First-principles data

Q: What does GGA-PBE give for Au on the Rh site (Au$_{\mathrm{Rh}}$) in RhCuAl$_{4}$ [I422] (1 of 4 replaced) (remark: doubtful: it includes the strain energy of another functional's geometry)?
A: The ΔE$_{sub}$ is 1.51 eV.

Task: estimate the PET-MAD-S 1.6 (machine-learned potential) result for K on the Ba site (K$_{\mathrm{Ba}}$) in BaGe [Cmcm] (1 of 16 replaced).
Answer: ΔE$_{sub}$ 1.06 eV

Q: What does PW91 give for Bi on the Ge site (Bi$_{\mathrm{Ge}}$) in ordered Sn$_{0.25}$Ge$_{0.25}$Si$_{0.5}$O$_{2}$ [Cmmm] (1 of 4 replaced) (remark: doubtful: it includes the strain energy of another functional's geometry)?
A: The ΔE$_{sub}$ is 4.36 eV.

Task: estimate the GGA-PBE result for Sn on the Ge site (Sn$_{\mathrm{Ge}}$) (next to 1 Ge and 3 Si) in ordered Ge$_{1.5}$Si$_{1.5}$C [P3m1] (1 of 12 replaced).
Answer: ΔE$_{sub}$ 1.18 eV

Task: estimate the r²SCAN result for Pt substituting for Ag in chalcopyrite AgInS2 [I-42d] (1 in 8).
Answer: ΔE$_{sub}$ 1.58 eV

Q: What does GGA-PBE give for Cd substituting for Ga in GaAl3P3As [Pmm2] (1 in 4)?
A: The ΔE$_{sub}$ is 1.55 eV.

Q: What does r2SCAN+rVV10 give for Cl on the S site (Cl$_{\mathrm{S}}$) (site 3 of 3) in ordered MoS$_{0.75}$Te$_{1.25}$ [Cm] (1 of 6 replaced)?
A: The ΔE$_{sub}$ is 0.85 eV.

Q: What does GGA-PBEsol give for N on the C site (N$_{\mathrm{C}}$) (next to 2 Si and 2 Sn) in Sn$_{4}$Si$_{4}$C$_{5}$Ge$_{3}$ [Pm] (1 of 10 replaced)?
A: The ΔE$_{sub}$ is -0.93 eV.